We ran DFT (r2SCAN) on an O atom (bonded to 2 In and 1 Ga; 1.78 Å from the defect) at interstitial H (charge +1; as a hydroxyl; nearest metals In at 2.6 Å, In at 2.6 Å, In at 2.9 Å, Ga at 3.1 Å and In at 3.1 Å) in InGaZnO4 (amorphous, low density, 5.24 g/cm³) (remark: not checked against measurements; a learned potential made the glass; without the cell's charged background, about 0.2 eV higher per unit of positive charge; with the core hole its sign may differ) and found that its ΔEB(O 1s, initial state) with respect to the pristine-film O average is 0.17 eV and its O 1s BE shift (initial state only, same atom, defective minus pristine) is 0.30 eV.